First-principles data

We ran MS-PBEl on a neutral Al vacancy in Cu7Al [Fm-3m] (32-atom cell, Al-rich) (remark: doubtful: it includes the strain energy of another functional's geometry) and found that its defect formation energy is 2.2 eV.
When a neutral gallium-on-aluminum antisite (site 3 of 3) in GaAl₅P₆ [P4̄m2] (48-atom cell, chemical potentials of the pure elements) is calculated with SevenNet-l3i5 (machine-learned potential), the defect formation energy is 0.4 eV.
We ran r2SCAN on a neutral Ca-on-Pd antisite in Ca3Pd2 [R-3] (30-atom cell, Pd-rich) and found that its defect formation energy is 3.9 eV.
When a neutral niobium vacancy (site 2 of 4) in TiNb₁₅ [Pm3̄m] (32-atom supercell, Nb-rich conditions) is calculated with HSE06 (remark: doubtful: it includes the strain energy of another functional's geometry), the defect formation energy is 2.7 eV.
When a neutral lanthanum vacancy in LaRhGa₅ [P4/mmm] (28-atom cell, chemical potentials of the pure elements) is calculated with r2SCAN, the defect formation energy is 3.5 eV.
We ran r²SCAN+rVV10 on a neutral Pd-on-Mg antisite in MgScPd6 [P4/mmm] (32-atom cell, from the pure elements) and found that its defect formation energy is 1.7 eV.
We ran PBEsol on a neutral germanium vacancy in BaAg₂GeS₄ [I222] (32-atom cell, chemical potentials of the pure elements) and found that its defect formation energy is 3.4 eV.
We ran SevenNet-0 (machine-learned potential) on a neutral molybdenum-on-nickel antisite (next to 12 Ni) in MoNi₇ [Fm3̄m] (32-atom supercell, Ni-rich conditions) and found that its defect formation energy is 0.0 eV.